Crystal, Space group, System, Theory, Remark, Result
amorphous SiO₂ with 4.1 OH/nm², -, "reaction O-H* + Ru(EtCp)(dmpd) → O-Ru(EtCp)* + Hdmpd (Ru(EtCp)(dmpd) = (2,4-dimethylpentadienyl)(ethylcyclopentadienyl)ruthenium), simulation cell cross-section 1.45 nm²", HSE06-D3(BJ)//r²SCAN+rVV10, "r2SCAN+rVV10 missed its lab check on barriers; an approximate top, which may be no true saddle; one patch of a glass that a learned potential made; the slab has a lower form", activation barrier (from the adsorbed state) 0.78 eV; transition-state energy (relative to the separated reactants) -0.56 eV
Ga-doped antipolar orthorhombic Pbca ZrO₂ with 6.25% Ga on the cation sites and 1.56% charge-compensating O vacancies on the O sites, -, "stress-free, Zr₃₀Ga₂O₆₃ SQS supercell, one configuration", r²SCAN+rVV10, -, volume per cation site 33.44 Å³
"In-Ga-Zn oxide (amorphous, 2:2:1 metal atomic ratio)", -, "Zn atom (bonded to 4 O at 1.82 to 2.24 Å), defect-free, melt-quenched sample 8", LAK on r²SCAN geometries, such values missed their lab check; a learned potential made the glass, quadrupole coupling C_Q of ⁶⁷Zn -45.0 MHz
reduced-density amorphous InGaZnO₄ (ρ = 4.75 g cm⁻³), -, "O atom (of a hydroxyl; neighbours Zn at 2.02 Å (which has 4 O), Zn at 2.12 Å (4 O), In at 2.15 Å (5 O); H at 0.978 Å; 0.98 Å from the defect) at interstitial H (charge +1; as a hydroxyl; nearest metals Zn at 2.3 Å, Zn at 2.4 Å, In at 2.6 Å, Zn at 2.7 Å and Ga at 2.9 Å), broadened by 1 eV, energy scale aligned to the experimental peak of ZnO", LAK with a full core hole on r²SCAN geometries, such values missed their lab check; a learned potential made the glass, onset of the O K-edge absorption (where the cross-section reaches 0.25 Mb) 533.69 eV; centroid of the O K-edge absorption (over 528 to 548 eV) 539.49 eV; peak energy of the O K-edge absorption (1st of 2 peaks) 535.8 eV; peak energy of the O K-edge absorption (2nd of 2 peaks) 539.1 eV
free-standing (110) slab of tetragonal (P42/nmc) HfO₂ with 3 cation layers, -, "hkl relative to a 3.6 Å × 3.6 Å × 5.2 Å cell, unpassivated", r²SCAN+rVV10, not checked against measurements, energy of the crystal that it was cut from relative to the bulk monoclinic (P21/c) phase 127.8 meV per cation
abstraction reaction Ga(C₂H₅)₃ + H → Ga(CH₃CH)(C₂H₅)₂ + H₂ in the gas phase, -, -, ωB97X-D3(BJ), -, C-H distance (reacting bond in the first reactant) 1.11 Å; C-H Mayer bond order (reacting bond in the first reactant) 0.92; Hirshfeld charge on the Ga in the first reactant 0.50 e; Hirshfeld charge on the C at the reaction site in the first reactant -0.23 e
β-Si₃N₄, -, "native Si interstitial (Siᵢ), total magnetic moment 0 μB for q = +2 and 1 μB for q = +1", DFT-r2SCAN, such energies were too low in their lab check, vertical emission energy if radiative (electron capture at charge +2) 2.72 eV; vertical photoionization energy (electron release from charge +1) 4.10 eV; vertical emission energy if radiative (hole capture at charge +1) 0.89 eV; vertical photoionization energy (hole release from charge +2) 2.27 eV
the transition state of the gas-phase oxidative addition RhCp(CO) + CH3CH2I → Rh(C2H5)CpI(CO), -, singlet path, ωB97X-D3(BJ), -, C-I distance (breaking bond) 2.40 Å; C-I Mayer bond order (breaking bond) 0.69; Rh-C distance (forming bond) 2.60 Å; Rh-C Mayer bond order (forming bond) 0.28; Rh-I distance (forming bond) 2.63 Å; Rh-I Mayer bond order (forming bond) 0.63
V_O–N complex near the a-Al₂O₃/bixbyite In₂O₃(001) interface, -, "2.4 Å away from interface 1, within the bixbyite In₂O₃", DFT-HSE06, one site in one model; a metastable level; this method missed its lab check, transition level above valence band of bixbyite In2O3 (+3/+2) 1.58 eV; transition level above valence band of bixbyite In2O3 (+2/+1) 1.75 eV; transition level above valence band of bixbyite In2O3 (+1/0) 1.37 eV
bare TiN(100), -, "reaction MoO2Cl2 → MoO2Cl* + Cl* at a full inhibitor layer of 1-hexyne (bound by BuCCH → C6H9* + ½ H2; 5.6 per nm²), 1.78 nm² cell", rev-vdW-DF2//r²SCAN+rVV10, not checked against measurements, reaction energy (from the separated reactants to the adsorbed products) -2.21 eV
clean GaN (101̄0) facet, -, "reaction NH2N(CH3)2(g) → NH2* + N(CH3)2* (dissociative adsorption; NH2 goes to the N atom and N(CH3)2 to the Ga atom) at two top atoms that surface each other across a trough (bare Ga and bare N), periodic surface cell, 1.32 nm²", ωB97M-V//r²SCAN+rVV10, not checked against measurements, adsorption energy before reaction (negative if bound) -2.34 eV; reaction energy (from the separated reactants to the product) -1.66 eV
gas-phase reaction Ti(N(CH3)2)4 + C6H5OH → Ti(OC6H5)(N(CH3)2)3 + HN(CH3)2, -, "second reactant: a molecular model of a phenolic hydroxyl; surface modeled: an oxidised carbon mask, or a resist", ωB97X-D3(BJ), -, Ti-N distance (reacting bond in the first reactant) 1.90 Å; Ti-N Mayer bond order (reacting bond in the first reactant) 0.96; Hirshfeld charge on the Ti in the first reactant 0.51 e; H-O distance (reacting bond in the second reactant) 0.96 Å; H-O Mayer bond order (reacting bond in the second reactant) 0.96
CH₃C(O)CHCCHC* dissociation to CH₂C(O)CHCCHC* + H* at the (0001) surface of ruthenium, -, -, rev-vdW-DF2, not checked against measurements, reaction energy (each species adsorbed separately) -0.35 eV
orthorhombic Cu₃Al, Pmmn, "Cl substituting for Cu (ClCu), 2b Wyckoff site of Cu, a shorter than b", DFT-r2SCAN, not checked against measurements, "formation energy relative to that of Cl's most stable site (extreme Cu-rich limit, where a native defect costs no energy) 0.57 eV; formation energy relative to that of Cl's most stable site (extreme Al-rich limit, where a native defect costs no energy) 0.00 eV; formation energy relative to that of Cl's most stable site (chemical potentials midway between their two extremes) 0.20 eV"
reaction MoHCp(CO)2* → MoH(CO)2* + (Cp)* on Mo(110), -, -, harmonic transition-state theory on rev-vdW-DF2, "this method missed its lab check on barriers; a lower path, on which other bonds change too, may exist; DFT didn't follow the whole path", "log10 of the forward rate constant in s⁻¹ (200 °C) -7.1; log10 of the forward rate constant in s⁻¹ (300 °C) -3.4; log10 of the forward rate constant in s⁻¹ (400 °C) -0.8; log10 of the backward rate constant in s⁻¹ (300 °C, per site at unit coverages) -2.4"
MoO(OH)_ads → MoO₂_ads + H_ads on silicon-terminated tetragonal MoSi₂(112), -, -, RPBE//rev-vdW-DF2, -, activation barrier from the adsorbed reactant 0.95 eV
gaseous FeOBr, -, name: bromooxoiron, ωB97M-V without VV10//ωB97X-D3(BJ), not checked against measurements, mean static electronic polarizability 8.47 Å³
Pd3Pb, Pm-3m, r2SCAN structure, r²SCAN + spin-orbit coupling + Boltzmann transport with a constant mean free path, not checked against measurements, "transverse orbital magnetoresistance Δρ/ρ (averaged over three axes, with field times mean free path at 100 T nm) 2.6 %; transverse orbital magnetoresistance Δρ/ρ (averaged over three axes, with field times mean free path at 1000 T nm) 130 %; longitudinal orbital magnetoresistance Δρ/ρ (averaged over three axes, with field times mean free path at 100 T nm) 0.86 %; longitudinal orbital magnetoresistance Δρ/ρ (averaged over three axes, with field times mean free path at 1000 T nm) 12 %"
the aqueous cleavage of the Si-O bond of Si(OSi(OH)3)2F-OSi(OH)3 (a cluster model of SiO2) by H3PO4, -, "3 further explicit waters, etchant at 1 mol/L, associative path", PBE0-D3(BJ)/SMD//B3LYP-D4, this method missed its lab check; the change with temperature is unreliable, "log10 of the Eyring rate per bond in s⁻¹ (80 °C, 1 mol/L of etchant) 1.3; log10 of the Eyring rate per bond in s⁻¹ (160 °C, 1 mol/L of etchant) 1.1"
diamond cubic Si, -, "diffusion of interstitial Cr, path: the lowest for long-range travel, charge +1", DFT-PBEsol, the same calculation in r2SCAN missed its lab check, migration volume (positive if pressure raises the barrier) 7.0 Å³; slope of the migration barrier with tensile biaxial strain in the (001) plane -49 meV/%; slope of the migration barrier with tensile strain under uniaxial stress along [110] (minimum over orientations) -34 meV/%; slope of the migration barrier with tensile strain under uniaxial stress along [110] (maximum over orientations) -12 meV/%
a-SiO₂/a-InGaZnO₄ interface with a nearby oxygen vacancy, -, "at a depth of 0.3 Å in amorphous SiO₂ from interface 1, with 1 In, 1 Si and 1 Zn nearest neighbors", DFT-r2SCAN, one site in one model; a metastable level in HSE06; the same calculation in HSE06 missed its lab check, transition level above valence band of amorphous InGaZnO4 (+1/0) 1.47 eV
an adlayer of NiCp on Ni/Si-terminated NiSi(010) (axes b < a < c), -, 1.16 nm² cell, optB88-vdW//rev-vdW-DF2, "not checked against measurements; a forced packing, past saturation", "mean formation energy per adsorbate (4.3 per nm², against Ni(s), CH4(g) and H2(g)) 5.14 eV"
"ClF₃ on an initially clean TiO₂(101) surface, anatase polymorph", -, "coverage 0.86 per nm², reacted: split into F2Cl (on O) and F (on Ti), 1 Cl-F bond opened", ωB97M-V//r²SCAN+rVV10, not checked against measurements; other products may be lower, reactive adsorption energy from the gas (negative if exothermic) -1.24 eV
Sc-substituted polar orthorhombic ZrO₂ with Sc on 6.25% of cation sites and 1.56% of the O sites vacant to compensate it, -, "(001) film, -2% biaxial strain, one Zr₃₀Sc₂O₆₃ SQS, lowest-barrier unconstrained switching path found, 32 f.u.", r²SCAN+rVV10, not checked against measurements; the path passes a structure below both polar states, switching barrier 26.1 meV per formula unit
cubic Co, Fm3̄m, "free-standing (111) nanofilm (thickness 1.4 nm), thickness of 7 atomic planes", RPBE on rescaled PBEsol geometries, not checked against measurements, excess energy over the bulk crystal (0 K) 0.181 eV/atom; excess energy per nominal surface area (0 K) 1.86 J/m²
a-Ti₃Al, -, from a melt-quench simulation, LDA on PBEsol geometries, a learned potential made the glass, density of states at the Fermi level 1.2 states/(eV atom); energy above the P63/mmc crystal 0.196 eV/atom
zinc blende InP, -, "complex of Si substituting for In and a vacant In site (SiIn–VIn), charge -2, Cs symmetry, local vibrational mode: the 4th highest of 6 found about its light atoms, mostly of atoms other than the defect's Si, in a phonon gap", DFT-r2SCAN, "its lab check passed, but had no case like this; further local modes may be missing", isotope shift of the harmonic wavenumber (³⁰Si in place of ²⁸Si at the defect's Si) -0.5 cm-1
monoclinic ordered Hf₀.₅Zr₀.₅O₂, Pc, "complex of N substituting for O and a vacant O site (NO–VO), polar o-phase, alternating Hf/Zr (001) layers, q = +3, 3-coordinate O site, defect point group C1", RPBE at r²SCAN's lattice, -, bond length N-O (at the defect) 1.521 Å
gas-phase negative ion formation via e⁻ + LaOF → LaF + O⁻, -, -, ωB97M-V//ωB97X-D3(BJ), not checked against measurements; spin-contaminated, thermochemical threshold energy at 0 K 5.79 eV
BPSG with an atomic ratio B:P:Si = 3:2:14 (modeled as Si₂₈B₆P₄O₇₅), -, "one Ar atom, lowest-energy interstitial site of one cell, centre 3.09 Å from the nearest pristine host atom, shortest contact with the host Ar···O 3.17 Å, static configuration", r²SCAN+rVV10, the glass is a bond-switching model, harmonic wavenumber of the guest with the glass held still (highest mode) 90 cm-1; harmonic wavenumber of the guest with the glass held still (2nd highest mode) 30 cm-1; harmonic wavenumber of the guest with the glass held still (3rd highest mode) 20 cm-1
orthorhombic Ta₃N₅, Cmcm, Cu interstitial (Cuᵢ), DFT-HSE06, a lower state may be missing; a charge may not be stable; a further charge may be stable; this method missed its lab check, highest stable charge 3 e
orthorhombic Pd₂Ga, Pnma, "at the r2SCAN equilibrium geometry, lattice constants ordered b < a < c", DFT-r2SCAN, -, ballistic conductance per area (across the (111) plane) 0.596 ×10¹⁵ S/m²